First-principles data

At the DFT-r2SCAN level, W_i in baddeleyite-type HfO2 (spin-polarized, total moment 0 μB at charge state +4 and 1 μB at charge state +3) (remark: the spin is unsure; a lower electronic state was found; such energies were too low in their lab check) shows a vertical PL energy, conduction band electron captured by the defect at q = +4 of 2.03 eV and an E_opt (vertical), electron photoionization to the conduction band from charge +3 of 3.89 eV. According to HISS, Y on Zr's site in monoclinic ZrO2 (P21/c) (net spin 2 μB at charge +1 and 1 μB at charge 0, in a metastable form at charge 0) (remark: the same atoms are lower as another defect; such values missed their lab check) has a vertical PL energy, conduction band electron captured by the defect at q = +1 of 3.70 eV. According to DFT-r2SCAN, Zn on Sn's site in rutile SnO2 (P42/mnm) (net spin 3 μB at charge +1 and 2 μB at charge 0) (remark: the same atoms are lower as another defect; one charge would lose its carrier to a band; such energies were too low in their lab check) has a vertical PL energy, conduction band electron captured by the defect at q = +1 of 1.63 eV and a vertical optical ionization energy, hole to the valence band, initial charge state +1 of 0.14 eV. At the DD-r2SCAN level, N_O in anatase TiO2 (total magnetization (μB): 1 for q = +2, 0 for q = +1, metastable minimum for q = +2) (remark: one charge is never the lowest (negative U); the host also self-traps holes; such values missed their lab check) shows a vertical luminescence energy for valence-band hole capture, initial defect charge +1 of 1.25 eV and a vertical optical ionization energy, hole to the valence band, initial charge state +2 of 3.86 eV. At the HISS level, the S_N–V_Ga center in alpha-GaN (spin-polarized, total moment 2 μB at charge state 0 and 1 μB at charge state -1) (remark: such values missed their lab check) shows a vertical PL energy, conduction band electron captured by the defect at q = 0 of 1.39 eV, an E_opt (vertical), electron photoionization to the conduction band from charge -1 of 2.79 eV, a vertical luminescence energy for valence-band hole capture, initial defect charge -1 of 1.27 eV and a vertical optical ionization energy, hole to the valence band, initial charge state 0 of 2.67 eV. At the DFT-r2SCAN level, Y on Zr's site next to interstitial H in HfZrO4 (Pc) (net spin 1 μB at charge -1 and 0 μB at charge -2, in a metastable form at charge -1) (remark: one charge is never the lowest (negative U); such energies were too low in their lab check) shows a vertical PL energy, conduction band electron captured by the defect at q = -1 of 0.44 eV and an E_opt (vertical), electron photoionization to the conduction band from charge -2 of 4.31 eV. At the DD-r2SCAN level, Ca on Ga's site next to a vacancy of O in beta-Ga2O3 (C2/m) (on the Ga site with 4 O neighbours at a mean 1.84 Å and the O site with 3 Ga neighbours at a mean 1.91 Å, net spin 1 μB at charge +2 and 0 μB at charge +1, in a metastable form at charge +1) (remark: such values missed their lab check) shows a vertical PL energy, conduction band electron captured by the defect at q = +2 of 2.73 eV. At the HISS level, In on Al's site in alpha-Al2O3 (R-3c) (net spin 1 μB at charge +1 and 0 μB at charge 0) (remark: such values missed their lab check) shows a vertical PL energy, conduction band electron captured by the defect at q = +1 of 7.18 eV and a vertical optical ionization energy, hole to the valence band, initial charge state +1 of 2.27 eV.